First-principles data

| crystal | symmetry | case | functional | calculated Eg of the input bands (negative values indicate overlap) [eV] |
|---|---|---|---|---|
| Li3 S4 Sb1 | I-42m, no. 121 | temperature: 300, doping: 19 | r2SCAN's bands with HSE06's correction to the gap (without spin-orbit coupling) | 3.39 |
| Mg1 S2 | Pa-3, no. 205 | temperature: 300, doping: 20 | r2SCAN's bands with HSE06's correction to the gap (without spin-orbit coupling) | 3.53 |